{"formula": "GaCuGeSiP4(101)", "sg": "I-4", "xc": "r2SCAN", "remark": "may be polar", "surface energy [J/m²]": 1.1}